First-principles data

crystal & space group & functional & result \\
\hline
TiVCN & P4/mmm & LAK & density of states within about 0.2 eV of the Fermi energy 0.486 states/eV per atom; ⟨v$_F$⟩ 5.325 10⁵ m/s \\
Ge$_2$C$_3$ & R$\bar{3}$m & rVV10 & density of states within about 0.2 eV of the Fermi energy 0.160 states/eV per atom \\
InCdAg$_2$ & Pmm2 & DFT (PBE) & density of states within about 0.2 eV of the Fermi energy 0.267 states/eV per atom; ⟨v$_F$⟩ 11.41 10⁵ m/s; G$_{Hill}$ 20.37 GPa; Hill-averaged Young's modulus 55.33 GPa; ν$_{VRH}$ 0.358; polycrystalline longitudinal sound velocity 3.182 km s⁻¹ \\
GaInP$_2$ & R$\bar{3}$m & DFT (PBEsol) & density of states within about 0.2 eV of the Fermi energy 0.530 states/eV per atom; ⟨v$_F$⟩ 7.159 10⁵ m/s \\